Simulation summary

cubic silver (Ag) (space group Fm-3m, No. 225), [211] tensile deformation with full transverse and shear relaxation / r2SCAN meta-GGA (remark: past the first instability in r2SCAN) / shortest interatomic distance d(Ag–Ag) at the highest stress for pairs that were neighbours before straining 2.81 angstrom / length of the longest original Ag–Ag bond at the stress maximum 3.27 angstrom
corundum-type gallium oxide, La substitutional on Ga (LaGa), 1×10²⁰ cm⁻³ neutral defects, La displaced from the lattice site after relaxation / HSE06 (partly with r2SCAN force constants) + T-matrix and Boltzmann transport (remark: the same calculation in r2SCAN missed its lab check; the change in the bonds probably reaches beyond the atoms calculated) / average phonon-defect scattering rate at 1.5 THz due to force-constant changes only 1.2 ns⁻¹ / average phonon-defect scattering rate at 2 THz due to force-constant changes only 4.8 ns⁻¹ / average phonon-defect scattering rate at 3 THz due to force-constant changes only 64 ns⁻¹ / average phonon-defect scattering rate at 4 THz due to force-constant changes only 100 ns⁻¹ / average phonon-defect scattering rate at 6 THz due to force-constant changes only 73 ns⁻¹ / average phonon-defect scattering rate at 8 THz due to force-constant changes only 150 ns⁻¹
zircon-type hafnium silicate, Ti-Al pair (TiHf–AlSi), charge +1, spin 1, about C1 symmetry, nucleus: Si with 4 O at 1.60 to 1.65 Å, 3.47 Å from the atom with the most spin / HSE06 hybrid DFT / Voronoi atomic spin population ρ -0.004 electrons / s-orbital spin population in the atom's PAW sphere -0.002 electrons / l = 1 component of the spin population in the atom's PAW sphere -0.003 electrons / d-orbital spin population in the atom's PAW sphere 0.001 electrons
gas-phase exchange SiH(N(CH3)2)3 + AlCl3 = SiCl(N(CH3)2)3 + AlHCl2 / r2SCAN-D4//ωB97X-D3(BJ) (remark: not checked against measurements) / heat of reaction ΔH at 298 K 28.9 kJ/mol
O-site F in amorphous In-Ga mixed oxide ([In]:[Ga] = 2:1), on a host O site, original nearest neighbours Ga (1.87 Å), Ga (1.89 Å), In (2.41 Å) and In (2.47 Å) / DD-PBE0 (remark: a learned potential made the glass; not checked against measurements; one site in one model; one of its charges may have a lower form; includes a lasting rearrangement of the glass) / trap depth E_c − E_t (1+/1−) -0.20 eV
reaction SiH3N(CH3)2* → SiH2N(CH3)2* + H* on Si-terminated CoSi2(111) precovered with 3.4 (EtCp) per nm², slab cell with a surface area of 1.49 nm² / harmonic transition-state theory on optB88-vdW//rev-vdW-DF2 (remark: the same calculation in rev-vdW-DF2 missed its lab check on clean surfaces' barriers; the layer has a lower arrangement that the search missed; the barrier may be too high, as the path starts above the reactants' lowest state; may be too fast, as any rise to the separated fragments isn't counted) / log₁₀ of the forward rate constant k_f (s⁻¹) at 200 °C -9.0 / log₁₀ of the forward rate constant k_f (s⁻¹) at 300 °C -5.7 / log₁₀ of the forward rate constant k_f (s⁻¹) at 400 °C -3.4 / log10 of the reactive uptake coefficient at 300 °C, excluding site blocking by the layer -17.4
single Cr adatom on the Al(100) surface / transition-state theory on r2SCAN+rVV10 (remark: this method missed its lab check on barriers; the prefactor is assumed, and may be tenfold off) / exchange rate per path with a surface atom at 25 °C 200000 s⁻¹ / exchange rate per path with a surface atom at 100 °C 6e+06 s⁻¹ / exchange rate per path with a surface atom at 250 °C 2.9e+08 s⁻¹ / exchange rate per path with a surface atom at 400 °C 2.5e+09 s⁻¹
a 2-atom Pd cluster on monolayer 1T-SnS2, lowest form found, unreacted with the surface / r2SCAN+rVV10 (remark: this method missed its lab check; rests on an intact structure that is metastable against reacting with the surface; the flat form isn't level) / energy gain per atom on clustering of isolated adatoms (positive if clustering is favorable) -0.31 eV / dissociation energy for loss of one atom as an isolated adatom -0.63 eV / energy released per atom on forming the adsorbed cluster from free gas-phase atoms (positive if exothermic) 3.27 eV